* trigonal Y3Rh2NiIn3 (P31m), Lu atom occupying an Y lattice site (Lu_Y), 1-in-9 replacement: rev-vdW-DF2 N(E) within ~0.4 eV of EF 0.649 states/eV per atom
* KLiS (P4/nmm): r2SCAN calculated VBM–CBM gap 3.7 eV
* rhombohedral cobalt(II) selenide (R-3m), 2D sheet, layer count 2: rMS-RPBEl electron work function 4.3 eV
* Hf2Se3 (P21/m), neutral Se vacancy (5-fold site), 30-atom cell, Se-rich: HSE06 (remark: doubtful: it includes the strain energy of another functional's geometry) formation energy 4.4 eV
* tetragonal Zr2PdAl (P4/mmm), Ta atom occupying a Zr lattice site (Ta_Zr), 1-in-16 replacement: r2SCAN N(E) within ~0.4 eV of EF 0.699 states/eV per atom
* tetragonal MgGa2Te4 (101) (I-42m), 10.7 Å thick film: HISS calculated VBM–CBM gap 2.1 eV
* triclinic PtCu5Ni (P1): EAM (force field) V/N 12 Å^3/atom
* TiAlNb2C4 (C2/m), (010) surface, 6.2 Å film: HSE12s electron work function 3.8 eV
* tetragonal ZrNiSi (001) (I4/mmm), 6.5 Å thick film: optB86b-vdW electron work function 3.3 eV
* ScAsO4 (Cmcm): PBEsol average electron effective mass 0.73 m_0
* quaternary Heusler MnRhCoSn (F-43m), (110) surface, 8.6 Å film: PBEsol average nearest-neighbor distance 2.542 Å, slab thickness d between the centres of the outermost atoms 6.876 Å, minimum nearest-neighbour distance 2.441 Å
* orthorhombic ZrAu3 (100) (Pmmn), 4.8 Å thick film: r2SCAN (remark: doubtful) N(E) within ~0.2 eV of EF 0.613 states/eV per atom
* monoclinic SrYAgSe3 (C2/m), neutral Se-site vacancy (V_Se) (next to 2 Sr and 3 Y), 36-atom host supercell, chemical potentials taken from the elemental phases: r2SCAN formation energy 3.5 eV
* rhombohedral InGa3Al3P7 (R3m), neutral P-site vacancy (V_P) (site 3 of 7), 42-site supercell: r²SCAN+rVV10 net spin magnetization integrated over the cell 1 μB, largest single-site spin moment (m_max) 0.089 μB
* trigonal CoAl6Si2 (P31m), In atom occupying a Si lattice site (In_Si), 1-in-12 replacement: PET-OMat-S (machine-learned potential) ΔE_sub 0.7 eV
* monoclinic Fr3HBrF (C2/m): r²SCAN+SOC (remark: doubtful: it includes the strain energy of another functional's geometry) ΔE_mix vs. P-3m1 Fr3HF2 and P-3m1 Fr3HBr2 53.63 meV/atom